tetragonal platinum gallium phosphide (Pt<sub>5</sub>GaP) in P4/mmm, silver substituting for gallium, substituted fraction x = 1/4 by hybrid DFT (HSE06) → mean density of states in a window of roughly ±0.4 eV centred on E<sub>F</sub> 0.222 states/eV per atom
trigonal SrCuO<sub>6</sub>I in P312, neutral hydrogen interstitial, 27-atom host supercell by DFT (r2SCAN) (remark: doubtful: two programs disagree under PBEsol) → total spin magnetic moment of the cell 5 Bohr magnetons, highest spin magnetic moment among all atomic sites 1.020 Bohr magnetons
IrCoPtAl in P4mm, (110) surface, 7.8 Å film by SCAN+rVV10 (remark: doubtful: it includes the strain energy of another functional's geometry) → E<sub>surf</sub> 2.4 J/m^2
Cd3HgSe2Te2 in Cmm2, S substituting for Te, 1 in 8 by LAK (remark: doubtful: it includes the strain energy of another functional's geometry) → energy of substitution -0.5 eV
SrMgCu2Si2 in P-3m1, neutral H interstitial, 24-atom cell by WC → mean density of states in a window of roughly ±0.4 eV centred on E<sub>F</sub> 0.356 states/eV per atom
tetragonal Ni-Cu-Zn compound NiCu<sub>6</sub>Zn in P4/mmm by r2SCAN+rVV10+SOC → mean density of states in a window of roughly ±0.4 eV centred on E<sub>F</sub> 0.351 states/eV per atom
A15 Mo<sub>3</sub>Al, indium substituting for aluminum, 12.5% In doping by OFR2 → mean density of states in a window of roughly ±0.4 eV centred on E<sub>F</sub> 0.460 states/eV per atom
thallium indium iodide (Tl<sub>4</sub>InI<sub>5</sub>), film with its surfaces parallel to the (010) planes, ~10 Å thick, outermost In replaced by Au by DFT-PBEsol → E<sub>vac</sub> − E<sub>VBM</sub> 5.1 eV
rhombohedral Ba-Rh-Zn compound BaRh<sub>2</sub>Zn in R-3m, (10-10) facet, thickness t = 7.7 Å by r2SCAN+SOC → mean density of states in a window of roughly ±0.2 eV centred on E<sub>F</sub> 0.831 states/eV per atom
rhombohedral potassium bismuth selenide (KBiSe<sub>2</sub>) in R3m, (11-20) facet, thickness t = 8.4 Å by DFT (r2SCAN) → electron affinity (EA) 2.5 eV
monoclinic indium gallium aluminum arsenide (In<sub>3</sub>GaAl<sub>4</sub>As<sub>8</sub>) in Pm, neutral indium-on-aluminum antisite (site 2 of 4), 32-atom cell, chemical potentials of the pure elements by hybrid DFT (HSE06) (remark: doubtful: it includes the strain energy of another functional's geometry) → E<sub>f</sub> 0.6 eV
Mg2C in Fm-3m, (110) surface, 11.5 Å film by DFT-PBEsol → E<sub>surf</sub> 1.4 J/m^2
Nb5IrRh4 in P4/mmm by DFT-PBEsol → lowest q = 0 optical phonon frequency ν<sub>opt</sub> (minus sign if imaginary) 51.19 cm^-1
cubic aluminum selenide (Al<sub>5</sub>Se<sub>8</sub>) in F-43m, (001) facet, thickness t = 15.6 Å by DFT (r2SCAN) → E<sub>surf</sub> 0.1 J/m^2
orthorhombic Mg-Sc-Ga compound MgScGa in Pnma, (100) facet, thickness t = 13.0 Å by TM (remark: doubtful: it includes the strain energy of another functional's geometry) → E<sub>surf</sub> 1.5 J/m^2
Ti-Pd compound TiPd, film with its surfaces parallel to the (010) planes, ca. 11 Å thick, in the ordered crystal's own setting by HISS → theoretical bandgap 0.0 eV